Calculated properties

* ordered CdTe₀.₅Se₀.₅ [P4/mmm]: rev-vdW-DF2 enthalpy of formation -0.35 eV atom⁻¹
* TaTi₇Si₈ [Pmmm]: vdW-DF2 enthalpy of formation -0.22 eV atom⁻¹